Calculations on intermetallic MgRh<sub>3</sub>In<sub>2</sub> (#164) with rMS-RPBEl yield a DOS near E<sub>F</sub> (about ±0.2 eV) of 0.253 states/eV per atom.